First-principles data

Calculations on aqueous [Cu(C4H2O4)(H2O)3]⁻ (tetrahedral, singlet, ligand bound by 1 carboxyl O; ligand, in any protonation state: maleate) with B3LYP-D4/C-PCM with 12 explicit outer waters yield a mean Cu–O_carboxyl distance of 2.028 Å, a mean copper–oxygen distance for inner-sphere water ligands of 2.193 Å, a n_HB donated to outer-shell waters of 3 and a total number of HBs accepted from the outer solvating waters of 11.